crystal  symmetry  theory  remark  calculated band gap [eV]
NaBa₂VO₅  P2₁/m  r2SCANh  -  3.10
HfBe2  P6/mmm  r²SCAN  -  0.00
PbSnF₈  Pmma  HSE  -  4.12
ErRuSi  P4/nmm  r²SCAN  4f levels left out  0.00